Simulation summary

formula & symmetry & theory & remark & result \\
\hline
Mo1 P1 Rh1 & P-62m & r²SCAN & - & average volume per atom 13.6 Å3/atom \\
Ir2 Zn11 & I-43m & r²SCAN & - & intensity reflection coefficient at 450 nm 55 %; intensity reflection coefficient at 550 nm 52 %; intensity reflection coefficient at 633 nm 56 %; intensity reflection coefficient at 650 nm 56 % \\
Sr3Pd2Al4 & C2/m & r²SCAN & - & unscreened free-carrier plasma energy ħω_p 3.36 eV; smallest principal value of unscreened ħω_p 2.21 eV; energy of the lowest plasmon mode 11.05 eV; −ε1/ε2 at 633 nm 0.67; percentage of solar radiation absorbed by an opaque slab 38 %; daylight transmittance of a 10 nm film 38 % \\
Cd1 Li2 Sn1 & F-43m & r²SCAN & - & density of electronic states at εF 0.035 per eV per atom \\
Pt1 Rh1 Ta2 & I4/mmm & r²SCAN & - & occupation n_5d per Ta atom 4.0; occupied Ta 5d band center relative to the Fermi level -2.67 eV; occupation n_4d per Rh atom 8.2; occupied Rh 4d band center relative to the Fermi level -3.11 eV; occupation n_5d per Pt atom 8.8; occupied Pt 5d band center relative to the Fermi level -4.36 eV \\
Ag1 In1 Pd1 Zr1 & F-43m & r²SCAN & - & ħω_p 3.92 eV; r.m.s. Fermi speed 5.52 ×10⁵ m/s; ρ0 × λ 18.0 ×10⁻¹⁶ Ω m² \\
PdTiTeO6 & P-31c & r²SCAN & - & shear modulus G 63.2 GPa; Young's modulus of elasticity 165 GPa; Poisson coefficient 0.30; density 5.93 g cm⁻³; bulk modulus B 129 GPa; universal anisotropy index A^U 0.53 \\
In1 Ni2 Sr2 & Cmmm & r²SCAN & - & interband part of Im ε(ω) at a photon energy of 0.5 eV 49; interband part of Im ε(ω) at a photon energy of 0.75 eV 30; interband part of Im ε(ω) at a photon energy of 1 eV 25; interband part of Im ε(ω) at a photon energy of 1.25 eV 21; interband part of Im ε(ω) at a photon energy of 1.5 eV 19; interband part of Im ε(ω) at a photon energy of 2 eV 15 \\
C1 N1 S1 Sc3 & P-3m1 & r²SCAN & - & average volume of scandium atoms by Bader partitioning 9.5 Å³; average volume of carbon atoms by Bader partitioning 17.2 Å³; average volume of nitrogen atoms by Bader partitioning 15.4 Å³; average volume of sulfur atoms by Bader partitioning 22.4 Å³ \\
Ba1 Mg4 Sn8 & I4/mmm & r²SCAN & - & bulk modulus 44 GPa \\
Cu1 Pu2 Si2 & C2/m & r²SCAN & - & magnetization M 2.22 μ_B/atom \\
Al1 Au1 Sc1 & Pnma & r²SCAN & - & elastic tensor component C44 75.3 GPa; elastic tensor component C55 43.2 GPa; elastic tensor component C66 45.4 GPa \\
Ge6 Rh4 Sr1 & I-42m & r²SCAN & - & color coordinate L* 77; CIE 1976 a* coordinate -2; b* (CIELAB color) -1; CIELAB chroma 2 \\
Nb2 S1 Se3 & P-3m1 & r2SCAN+rVV10 & - & ΔHf -1.02 eV atom⁻¹ \\
Pt1 Rh4 Sn3 Sr2 & P-4m2 & r²SCAN & - & mean net atomic charge of Sr from Bader analysis 1.43 e; mean net atomic charge of Rh from Bader analysis -0.77 e; mean net atomic charge of Pt from Bader analysis -0.73 e; mean net atomic charge of Sn from Bader analysis 0.32 e \\
CaIrAl4Si2 & P4/mmm & r²SCAN & metallic, and in good metals electrons carry most of the heat & electronic thermal conductivity κe at 300 K estimated using the Wiedemann-Franz law 25 W/m-K; ratio of bulk modulus to shear modulus 1.73; longitudinal acoustic velocity 6.27 km s⁻¹; shear-wave speed cs 3.58 km s⁻¹; average sound velocity 3.98 km s⁻¹; Debye temperature 453 K; theoretical minimum κL 1.1 W/m-K \\